{"formula": "YCuGa5", "sg": "P4/mmm", "xc": "MACE-MPA-0 (machine-learned potential)", "remark": "without LO-TO splitting", "highest zone-center phonon [cm-1]": 213}
{"formula": "Al4CN2O", "sg": "I-42m", "xc": "sX-LDA", "calculated band gap [eV]": 2.70}
{"formula": "Ag2HgGeS2Te2", "sg": "Fmm2", "xc": "LDA", "density of states within about 0.2 eV of the Fermi level [states/eV per atom]": 0.105}
{"formula": "YAgCuSi2", "sg": "I-4m2", "xc": "HSE06", "lowest optical phonon at the zone centre (negative if imaginary) [cm⁻¹]": 113.7}